Task: estimate the WC result for a two-dimensional structure of SnPbSe2 (remark: doubtful: it includes the strain energy of another functional's geometry).
Answer: mixing enthalpy ΔH_mix with respect to SnSe and PbSe in the same 2D structure 2.087 meV/atom